Computed values

According to PET-OMat-S (machine-learned potential), Ga4FeMnO8 (space group F-43m, cubic) (uniaxial strain ∥ [110]: -1.2%) (remark: not the ground state) has an energy relative to the unstrained cell of 0.857 meV/atom and a uniaxial stress, positive in tension of -1.947 GPa.

At the MACE-MPA-0+D3(BJ) (machine-learned potential) level, InGaO3 (space group R32) (+1.5% shear strain between [0001] and [1-100]) shows an energy relative to the unstrained cell of 0.555 meV/atom and a shear stress of 1.040 GPa.